Computed values

We ran r²SCAN on a W atom occupying a Cu lattice site (W_{Cu}) in SrCuO2 (No. 63) (1 in every 8 substituted) and found that its ΔE_sub is -1.0 eV.

When a Hf atom occupying a Mg lattice site (Hf_{Mg}) in magnesium germanium diphosphide (MgGeP2) (No. 122) (1 in every 8 substituted) is calculated with PBEsol (remark: doubtful), the ΔE_sub is 1.2 eV.

We ran HSE06 on Al substituting for Zn (5-fold site) in Ca2Pt4Zn3Sn (P-4m2) (1 in 12) (remark: doubtful: it includes the strain energy of another functional's geometry) and found that its ΔE_sub is -1.3 eV.

When a Sb atom occupying a Po lattice site (Sb_{Po}) in Pb2Bi2S3Po2 (No. 164) (1 in every 8 substituted) is calculated with rVV10 (remark: doubtful), the ΔE_sub is 0.9 eV.

When In substituting for Al in HfRh4Zn2Al (P4/mmm) (1 in 4) is calculated with PET-OMat-S (machine-learned potential), the ΔE_sub is 1.4 eV.

We ran N12 on a Se atom occupying an In lattice site (Se_{In}) in chalcopyrite copper indium disulfide (No. 122) (1 in every 8 substituted) (remark: doubtful: it includes the strain energy of another functional's geometry) and found that its ΔE_sub is 3.1 eV.

We ran SevenNet-0 (machine-learned potential) on a Ga atom occupying a Zn lattice site (Ga_{Zn}) in Mg5Ag5Zn2 (No. 12) (1 in every 6 substituted) and found that its ΔE_sub is -0.2 eV.

When an In atom occupying a Sn lattice site (In_{Sn}) (site 3 of 3) in ScMn6Sn6 (No. 191) (1 in every 18 substituted) is calculated with PET-OMat-S (machine-learned potential), the ΔE_sub is 0.5 eV.

We ran LDA on a Ta atom occupying a Ti lattice site (Ta_{Ti}) in TiMo3 (No. 225) (1 in every 8 substituted) (remark: doubtful: it includes the strain energy of another functional's geometry) and found that its ΔE_sub is 0.1 eV.

When Ga substituting for Al in HfRuCoAl (F-43m) (1 in 8) is calculated with LDA (remark: doubtful: it includes the strain energy of another functional's geometry), the ΔE_sub is 0.4 eV.

We ran HSE06 on an As atom occupying a Sb lattice site (As_{Sb}) (site 8 of 8) in InGa7Sb8 (No. 8) (1 in every 24 substituted) and found that its ΔE_sub is -0.2 eV.

We ran r²SCAN on an Al atom occupying a Cu lattice site (Al_{Cu}) in stannite Cu2HgSnS4 (1 in every 8 substituted) and found that its ΔE_sub is 0.0 eV.

When a C atom occupying a N lattice site (C_{N}) (next to 3 Mo and 3 W) in TaW2MoN4 (No. 187) (1 in every 16 substituted) is calculated with r²SCAN, the ΔE_sub is 0.1 eV.

When a vanadium atom occupying a Ti lattice site (site 2 of 2) in Ca3LaTi4O12 (No. 6) (1 in every 8 substituted) is calculated with r²SCAN, the ΔE_sub is 1.4 eV.

When Sc substituting for Ta in TaIrSi (Pnma) (1 in 8) is calculated with HSE06, the ΔE_sub is -0.8 eV.

When a Pb atom occupying an Al lattice site (Pb_{Al}) in IrCuAl2 (No. 225) (1 in every 16 substituted) is calculated with r²SCAN (remark: doubtful), the ΔE_sub is 3.5 eV.

We ran r²SCAN on an O atom occupying a N lattice site (O_{N}) (site 1 of 2) in Zr4AlN3 (No. 194) (1 in every 18 substituted) and found that its ΔE_sub is -1.4 eV.

When a Mg atom occupying a Fe lattice site (Mg_{Fe}) in L12 FePt3 (No. 221) (1 in every 8 substituted) is calculated with LDA (remark: not the ground state), the ΔE_sub is -2.1 eV.

When a Ti atom occupying a Sc lattice site (Ti_{Sc}) (4-fold site) in CaMgSc4O8 (No. 160) (1 in every 16 substituted) is calculated with MS1 (remark: doubtful: it includes the strain energy of another functional's geometry), the ΔE_sub is 2.3 eV.

We ran SevenNet-l3i5 (machine-learned potential) on a Ti atom occupying an Al lattice site (Ti_{Al}) in Ga3AlP3Sb (No. 38) (1 in every 4 substituted) and found that its ΔE_sub is 0.0 eV.

We ran rMS-RPBEl on a W atom occupying a vanadium lattice site (W_{V}) in trivanadium tetrasulfide (V3S4) (No. 176) (1 in every 12 substituted) (remark: doubtful: it includes the strain energy of another functional's geometry) and found that its ΔE_sub is 1.3 eV.

When a Ca atom occupying a Sr lattice site (Ca_{Sr}) in cubic double perovskite strontium aluminum tantalate (1 in every 8 substituted) is calculated with optB88-vdW (remark: doubtful: it includes the strain energy of another functional's geometry), the ΔE_sub is 0.4 eV.

When a Sb atom occupying a Se lattice site (Sb_{Se}) in MgZnSeTe (No. 160) (1 in every 7 substituted) is calculated with r²SCAN, the ΔE_sub is 3.2 eV.

When a Pt atom occupying an Au lattice site (Pt_{Au}) (next to 5 Au, 4 Ca and 1 Sc) in CaScAu4 (No. 123) (1 in every 16 substituted) is calculated with HSE06, the ΔE_sub is -0.1 eV.

We ran rVV10 on Si substituting for Bi (3-fold site) in laitakarite (Bi4Se3) (R-3m) (1 in 16) and found that its ΔE_sub is 1.3 eV.

We ran HSE06 on a P atom occupying an As lattice site (P_{As}) in Rb2KAs (No. 194) (1 in every 8 substituted) (remark: doubtful: it includes the strain energy of another functional's geometry) and found that its ΔE_sub is 0.6 eV.

We ran PET-OMAD-S+D3(BJ) (machine-learned potential) on a Pb atom occupying a Sn lattice site (Pb_{Sn}) (site 1 of 2) in Mg3Sn2ZnO6 (No. 6) (1 in every 4 substituted) and found that its ΔE_sub is 0.3 eV.

We ran r²SCAN on a Sc atom occupying a Ni lattice site (Sc_{Ni}) in dinickel boride (Ni2B) (No. 140) (1 in every 16 substituted) and found that its ΔE_sub is -0.1 eV.

We ran HSE06 on a Te atom occupying a S lattice site (Te_{S}) (site 2 of 3) in BeZn5S3Se3 (No. 8) (1 in every 9 substituted) and found that its ΔE_sub is 1.0 eV.

We ran r2SCAN+D3(BJ)-ATM on a Nb atom occupying a Sc lattice site (Nb_{Sc}) in Sc2MoAl3 (No. 166) (1 in every 16 substituted) and found that its ΔE_sub is 0.7 eV.

When a Zr atom occupying a vanadium lattice site (Zr_{V}) in CsVN2 (No. 227) (1 in every 8 substituted) is calculated with PBEsol, the ΔE_sub is 0.7 eV.

When an I atom occupying a Te lattice site (I_{Te}) (site 2 of 2) in BiTe2Br4 (No. 2) (1 in every 8 substituted) is calculated with rVV10, the ΔE_sub is 0.0 eV.